Calculations on SiBrCH₃* → SiCH₃* + Br* on Mo(110) with harmonic transition-state theory on RPBE//rev-vdW-DF2 (remark: no saddle, as the path falls straight to the products; a reactant or product has no intact minimum) yield a log10 of the reverse reaction rate per site in s⁻¹ at unit coverages and 300 °C of -3.8.